Computed values

LAK predicts that tetragonal PtCuAl4 in I422, no. 97 has a density of states within about 0.4 eV of the Fermi level of 0.331 states/eV per atom.